Computed values

## parallel bilayer of MoSi2N4 in AbBcBbA AbBcBbA stacking, sites lettered from the bottom, anions in capitals
DFT-LDA results
remark: not checked against measurements
energy relative to AbBcBbA BcCaCcB stacking: 41.17 meV per unit cell
interlayer spacing between the facing atomic planes: 3.619 Å